Computed values

ωB97X-D3(BJ) run on gaseous Sn(OMe)2⁻, doublet, anion of: dimethoxotin finished: vibrational zero-point energy = 2.207 eV
r2SCAN run on monoclinic hafnium dioxide (space group P2_1/c), complex formed by a Si atom occupying a Hf lattice site and Li in an interstitial position, charge -1, C1 symmetry, local vibrational mode: the only one, mainly a stretch of O-Si (remark: its lab check passed, but had no case like this; may lie within the host's longitudinal optical band) finished: wave number within the harmonic approximation = 844 cm⁻¹, harmonic frequency with the defect's ²⁸Si replaced by ³⁰Si = 839 cm⁻¹
r2SCAN run on amorphous phase of In-Ga-Zn-O with 1:3:6 cation stoichiometry, Ga atom (neighbours O at 1.82, 1.82 and 1.82 Å; nearest metal Zn at 2.97 Å; 1.83 Å from the defect) with the most spin in its sphere at an O vacancy (charge +1; the missing O was bonded to 1 Ga and 3 Zn; nearest metals Ga at 1.8 Å, Zn at 1.9 Å, Zn at 2.3 Å, Zn at 2.7 Å and Zn at 3.0 Å) (remark: a learned potential made the glass; this form is never the stable one in HSE06) finished: site-projected s spin magnetisation (PAW sphere) = 0.056 electrons, l = 1 projected spin population in the atom's PAW augmentation sphere = 0.084 electrons, d-projected spin population within the atomic PAW sphere = 0.012 electrons
r2SCAN run on cuprite dicopper oxide, Zr atom occupying a Cu lattice site finished: shortest Zr–O bond length, q = +3 = 2.01 Å, Δr(Zr) from the lattice site, q = +3 = 1.25 Å, shortest Zr–O bond length, q = +1 = 2.01 Å, Δr(Zr) from the lattice site, q = +1 = 1.65 Å